Simulation summary

With r²SCAN, we obtain for Fe2Al3Si [Fd-3m] a minimum Fe–Si interatomic distance of 2.36 Å and a minimum Fe–Al interatomic distance of 2.47 Å.

With r²SCAN, we obtain for YZr5O12 [P1] a minimum Zr–O interatomic distance of 2.00 Å and a minimum Y–O interatomic distance of 2.23 Å.

With r²SCAN, we obtain for GdMoO4Cl [C2/m] a minimum Mo–O interatomic distance of 1.74 Å, a minimum Gd–O interatomic distance of 2.33 Å and a minimum Gd–Cl interatomic distance of 2.74 Å.

With r²SCAN, we obtain for parascandolaite (potassium magnesium fluoride) a minimum Mg–F interatomic distance of 1.99 Å and a minimum K–F interatomic distance of 2.81 Å.

With r²SCAN, we obtain for cubic double perovskite Ba2YIrO6 a minimum Ir–O interatomic distance of 1.96 Å, a minimum Y–O interatomic distance of 2.21 Å and a minimum Ba–O interatomic distance of 2.96 Å.

Calculations on Fr2Ti2O5 [C2/m] with r2SCAN+U yield a minimum Ti–O interatomic distance of 1.72 Å and a minimum Fr–O interatomic distance of 3.13 Å.

With r2SCAN+U, we obtain for La2NiCoO6 [R-3] a minimum Co–O interatomic distance of 1.90 Å, a minimum Ni–O interatomic distance of 2.01 Å and a minimum La–O interatomic distance of 2.43 Å.

With r2SCAN+rVV10, we obtain for Ba2SrTe3 [P-3m1] a minimum Sr–Te interatomic distance of 3.37 Å and a minimum Ba–Te interatomic distance of 3.49 Å.

With r²SCAN, we obtain for Ba3B2N4 [P212121] a minimum B–N interatomic distance of 1.34 Å and a minimum Ba–N interatomic distance of 2.72 Å.

With r²SCAN, we obtain for D019 Mn3Ga [P63/mmc] a minimum Mn–Ga interatomic distance of 2.71 Å and a closest Mn–Mn contact distance of 2.71 Å.

Calculations on CdGeAsP [I212121] with r²SCAN yield a minimum Ge–P interatomic distance of 2.35 Å, a minimum Ge–As interatomic distance of 2.43 Å and a minimum Cd–P interatomic distance of 2.58 Å.

With r2SCAN+rVV10, we obtain for ScSb3S6 [P2_1/m] a minimum Sb–S interatomic distance of 2.45 Å and a minimum Sc–S interatomic distance of 2.67 Å.

With r²SCAN, we obtain for SrBe3O4 [P-62c] a minimum Be–O interatomic distance of 1.53 Å and a minimum Sr–O interatomic distance of 2.65 Å.

With r2SCAN+rVV10, we obtain for SrS3 (strontium trisulfide) [Aea2] a closest S–S contact distance of 2.08 Å and a minimum Sr–S interatomic distance of 2.98 Å.

Calculations on CuNi2O4 [Fd-3m] with r2SCAN+U yield a minimum Cu–O interatomic distance of 1.91 Å and a minimum Ni–O interatomic distance of 1.96 Å.

With r2SCAN+rVV10, we obtain for Cu2CdSnTe2Se2 [Fmm2] a minimum Cu–Se interatomic distance of 2.43 Å, a minimum Cu–Te interatomic distance of 2.55 Å, a minimum Sn–Se interatomic distance of 2.61 Å and a minimum Cd–Se interatomic distance of 2.67 Å.

With r2SCAN+rVV10, we obtain for demicheleite-(Br) (BiSBr) [Pnma] a minimum Bi–S interatomic distance of 2.61 Å and a minimum Bi–Br interatomic distance of 3.03 Å.

With r²SCAN, we obtain for Ti3Si [P4_2/n] a minimum Ti–Si interatomic distance of 2.55 Å.

With r²SCAN, we obtain for Bi2(SO4)(TeO3)2 [C2/c] a minimum S–O interatomic distance of 1.48 Å, a minimum Te–O interatomic distance of 1.87 Å and a minimum Bi–O interatomic distance of 2.22 Å.

Calculations on PtO2 [Pa-3] with r²SCAN yield a minimum Pt–O interatomic distance of 2.01 Å.

With r²SCAN, we obtain for Mg3(BO3)F3 [P63/m] a minimum B–O interatomic distance of 1.38 Å and a minimum Mg–F interatomic distance of 1.95 Å.

Calculations on Nd3AgSiS7 [P6_3] with r²SCAN yield a minimum Si–S interatomic distance of 2.10 Å, a minimum Ag–S interatomic distance of 2.44 Å and a minimum Nd–S interatomic distance of 2.87 Å.

With r²SCAN, we obtain for CrN (chromium nitride) [P-6m2] a minimum Cr–N interatomic distance of 2.05 Å.

Calculations on Zn4CoO5 [P3m1] with r2SCAN+U yield a minimum Co–O interatomic distance of 1.97 Å and a minimum Zn–O interatomic distance of 1.97 Å.

With r²SCAN, we obtain for CdCrO4 [Cmcm] a minimum Cr–O interatomic distance of 1.61 Å and a minimum Cd–O interatomic distance of 2.26 Å.

Calculations on NaH2PO4·H2O [Pna2_1] with r²SCAN yield a minimum H–O interatomic distance of 0.97 Å, a minimum P–O interatomic distance of 1.50 Å and a minimum Na–O interatomic distance of 2.34 Å.

Calculations on anti-ThCr2Si2-type La2BiO2 with r²SCAN yield a minimum La–O interatomic distance of 2.37 Å and a minimum La–Bi interatomic distance of 3.72 Å.

With r²SCAN, we obtain for alpha-Eu2GeS4 a minimum Ge–S interatomic distance of 2.21 Å and a minimum Eu–S interatomic distance of 2.94 Å.

With r2SCAN+rVV10, we obtain for RbFeS2 [Immm] a minimum Fe–S interatomic distance of 2.21 Å and a minimum Rb–S interatomic distance of 3.30 Å.

With r2SCAN+U, we obtain for monoclinic manganese metagermanate a minimum Ge–O interatomic distance of 1.72 Å and a minimum Mn–O interatomic distance of 2.09 Å.

Calculations on InGaP2S8 [P222] with r2SCAN+rVV10 yield a minimum P–S interatomic distance of 2.06 Å, a minimum Ga–S interatomic distance of 2.28 Å and a minimum In–S interatomic distance of 2.46 Å.

With r²SCAN, we obtain for ThCr2Si2-type BaPd2As2 a minimum Pd–As interatomic distance of 2.58 Å and a minimum Ba–Pd interatomic distance of 3.46 Å.